First-principles data

rev-vdW-DF2 predicts that the reaction Ru(Me-amd)2(CO)2(g) → Ru(s) + 2 CH3NC(CH3)NCH2(g) + 2 CO(g) + H2(g) (Me-amd: N,N'-dimethylacetamidinate) (remark: this method missed its lab check, putting depositions too far uphill) has a reaction free energy with each gas at 1 bar (400 °C) of 0.21 eV.

rev-vdW-DF2 gives the net reaction Ni(PF3)4(g) + SiH2Cl2(g) = NiSi(s) + 4PF3(g) + 2HCl(g) (remark: this method missed its lab check, putting depositions too far uphill) a reaction free energy with each gas at 1 bar (200 °C) of -0.85 eV, a reaction free energy with each gas at 1 bar (300 °C) of -1.44 eV and a reaction free energy with each gas at 1 bar (400 °C) of -2.03 eV.

r2SCAN+rVV10//rev-vdW-DF2 predicts that the reaction 2 RuH2(PF3)4(g) + 3 SiHCl3(g) + H2(g) → Ru2Si3(s) + 8 PF3(g) + 9 HCl(g) (remark: this method missed its lab check, putting depositions too far uphill) has a reaction free energy with each gas at 1 bar (300 °C) of 0.33 eV.

r2SCAN+rVV10//rev-vdW-DF2 predicts that the reaction 50/3 CuAl2(s) + [Cu(Me-amd)]2(g) → 8/3 Al4C3(s) + 56/3 CuAl(s) + 4 AlN(s) + 9 H2(g) (Me-amd: N,N'-dimethylacetamidinate) (remark: this method missed its lab check, putting depositions too far uphill) has a reaction free energy with each gas at 1 bar (200 °C) of -22.50 eV, a reaction free energy with each gas at 1 bar (300 °C) of -23.11 eV and a reaction free energy with each gas at 1 bar (400 °C) of -23.74 eV.